Calculated properties

rhombohedral K3Cu3P2 (space group R-3m, no. 166)
functional: r2SCAN+rVV10
remark: without LO-TO splitting
highest Γ-point phonon frequency: 376 cm-1